| Formula | Space group | Case | Theory | Mean density of states in a window of roughly ±0.4 eV centred on E_F [states/eV per atom] |
|---|---|---|---|---|
| TiW6 | R-3m | Ta substituting for Ti, 1 in 4 | optPBE-vdW | 0.437 |
| intermetallic LaFeCuAl5 | No. 5 | - | HSE06 | 0.375 |
| yttrium indium tin carbide (Y4InSnC2) | No. 187 | neutral Sn interstitial (Sn_i), calculated in a cell of 32 atoms | PBEsol | 0.438 |
| intermetallic V3Ni5 | No. 55 | - | SG4 | 1.062 |